First-principles data

[HISS] O vacancy close to the Ge(001)/GeO2 interface, 2-coordinated site (all Ge) in amorphous GeO2, 0.4 Å away from interface 1 (remark: one site in one model; a metastable level in HSE06; the same calculation in HSE06 missed its lab check): -1/-2 trap level above the germanium valence band edge = 0.70 eV
[HISS] V_Ge near the SiO2/Ge(001) interface, Ge side of interface 1, 7.7 Å in, site bound to 4 Ge (remark: one site in one model; not converged with the cell's size; the same calculation in HSE06 missed its lab check): 0/-1 trap level above the germanium valence band edge = 0.12 eV, -1/-2 trap level above the germanium valence band edge = 0.43 eV, -2/-3 trap level above the germanium valence band edge = 0.80 eV
[HSE06] V_Ge near the HfO2/Ge(001) interface, 0.5 Å into the Ge from interface 1, the upper (001) face of Ge against HfO2, at a site bonded to 2 Ge + 2 O (remark: one site in one model; one charge is only metastable; includes a wider rearrangement of the stack; not converged with the cell's size; this method missed its lab check): -3/-4 trap level above the germanium valence band edge = 1.03 eV, depth of the (-3/-4) transition level below the Ge conduction band edge = -0.36 eV, defect level (-3/-4) above EV of a-HfO2 = 2.91 eV, EC − Et (-3/-4, a-HfO2) = 2.64 eV
[HSE06] O-vacancy center plus extra N in the near-interface region of the Al2O3/Ge(001) structure, interface 1 (upper Ge(001) against Al2O3) + 0.4 Å into a-Al2O3 (remark: one site in one model; this method missed its lab check): 0/-1 trap level above the germanium valence band edge = 0.16 eV